Simulation summary

intermediate in the aqueous cleavage of the Si-C bond of Si(OH)3-C2H5 (a cluster model of a low-k film, as made or after a plasma) by water, 3 further explicit waters, in pure water, dissociative path; at this point: with the bond broken and nothing in its place
functional: B3LYP-D4/C-PCM
Si-C bond distance (bond to the leaving group): 3.147 Å

the gas-phase insertion SiH(CH3)3 + SiH2 → CH3SiH2SiH(CH3)CH3
functional: ωB97X-D3(BJ)
distance in the product between the formerly bonded Si and C atoms: 3.49 Å
Mayer bond order (MBO) of the cleaved Si–C bond in the product: 0.00
Si-Si distance (new bond in the product): 2.33 Å
Si-Si Mayer bond order (new bond in the product): 0.93
Si–C internuclear separation for the product's new bond: 1.88 Å
Mayer bond order between the newly bonded Si and C atoms in the product: 1.11

second transition state in the aqueous cleavage of the Si-C bond of Si(OH)3-CH3 (a cluster model of a low-k organosilicate) by OH⁻ with N(CH3)4⁺, 3 further explicit waters, etchant at 1 mol/L, its parts already together, associative path; at this point: Si-C breaks and H transfer
functional: B3LYP-D4/C-PCM
Si-C bond distance (bond to the leaving group): 2.782 Å
abs(ν_imag): 306 1/cm

reactant complex of the gas-phase reaction Al(CH3CH(CH3)O)(CH3)2 + cyclo[OSiH2OSiH2] → Al(OSiH2OSiH2CH3)(CH3CH(CH3)O)(CH3), singlet; second reactant: a molecular model of a siloxane ring of two Si; surface modeled: silica
functional: ωB97X-D3(BJ)
r_Si–C (bond formed during the reaction): 3.64 Å
Mayer bond index of the Si-C bond that the reaction creates: 0.00

post-reactive complex for Ir(CH2CHCH2)(CO)3 + SiH2Cl2 → IrCl(CO)3 + SiH2ClCH2CHCH2 (ligand exchange, gas phase), singlet
functional: ωB97X-D3(BJ)
r_Si–C (bond formed during the reaction): 1.86 Å
Mayer bond index of the Si-C bond that the reaction creates: 1.08

product-side complex on the gas-phase pathway from Al(CH3)3 + SiCl(OSiH3)3 to Al(CH3)2Cl + Si(CH3)(OSiH3)3, singlet; second reactant: a molecular model of a chloride; surface modeled: silica
functional: ωB97X-D3(BJ)
r_Si–C (bond formed during the reaction): 1.83 Å
Mayer bond index of the Si-C bond that the reaction creates: 1.26

the intermediate in the aqueous cleavage of the Si-C bond of Si(OH)3-CH2SiH3 (a cluster model of SiC or SiCO) by F⁻, no further explicit waters, etchant at 1 mol/L, associative path; at this point: adduct
functional: B3LYP-D4/C-PCM
Si-C bond distance (bond to the leaving group): 1.887 Å
Si-F bond length (entering group): 1.812 Å
entering group–reaction centre–leaving group bond angle: 90 degrees

first-order saddle point on the gas-phase ligand-exchange pathway from Rh(CH2CHCH2)3 + SiCl4 to Rh(CH2CHCH2)2Cl + SiCl3CH2CHCH2, singlet path
functional: ωB97X-D3(BJ)
length of the forming Si–C bond: 2.63 Å
BO_Mayer(Si–C) of the forming bond: 0.32

first transition state in the aqueous cleavage of the Si-C bond of Si(OH)F2-CH3 (a cluster model of a low-k organosilicate) by water, 3 further explicit waters, in pure water, associative path; at this point: Si-O forms
functional: B3LYP-D4/C-PCM
Si-C bond distance (bond to the leaving group): 1.833 Å
abs(ν_imag): 61 1/cm
length of the forming Si–O bond: 2.663 Å
angle θ between the incipient bond and the bond to the leaving group (LG): 78 degrees

gaseous SiEtCl, name: chloro(ethyl)silicon
functional: ωB97X-D3(BJ)
distance from the silicon centre to a ligand carbon atom: 1.889 Å
r(Si-Cl): 2.088 Å
angle between the Si–C and Si–Cl bonds: 98 degrees

post-reactive complex for Ni(CH2CHCH2)2 + SiH2Cl2 → Ni(CH2CHCH2)Cl + SiH2ClCH2CHCH2 (ligand exchange, gas phase), singlet
functional: ωB97X-D3(BJ)
r_Si–C (bond formed during the reaction): 1.89 Å
Mayer bond index of the Si-C bond that the reaction creates: 1.01

intermediate in the aqueous cleavage of the Si-C bond of SiF3-CH3 (a cluster model of a low-k organosilicate) by OH⁻ with N(CH3)4⁺, 3 further explicit waters, etchant at 1 mol/L, its parts already together, associative path; at this point: adduct
functional: B3LYP-D4/C-PCM
Si-C bond distance (bond to the leaving group): 1.867 Å
Si-O bond length (entering group): 1.686 Å
entering group–reaction centre–leaving group bond angle: 124 degrees

gaseous SiMe(SiH3), name: methyl(silyl)silicon
functional: ωB97X-D3(BJ)
distance from the silicon centre to a ligand carbon atom: 1.899 Å
r(Si-Si): 2.375 Å
C-Si-Si angle (at the central atom): 93 degrees

gas-phase insertion Si(CH3)3(N(CH3)2) + SiF2 → CH3N(CH3)Si(CH3)2SiF2CH3
functional: ωB97X-D3(BJ)
distance in the product between the formerly bonded Si and C atoms: 3.56 Å
Mayer bond order (MBO) of the cleaved Si–C bond in the product: 0.00
Si-Si distance (new bond in the product): 2.33 Å
Si-Si Mayer bond order (new bond in the product): 0.90
Si–C internuclear separation for the product's new bond: 1.85 Å
Mayer bond order between the newly bonded Si and C atoms in the product: 1.14